| Crystal | Functional | Mean Bader basin volume V_Bader of Rh [Å^3] | Mean Bader basin volume V_Bader of Se [Å^3] |
|---|---|---|---|
| pyrite-type rhodium diselenide | r2SCAN meta-GGA | 15.9 | 19.7 |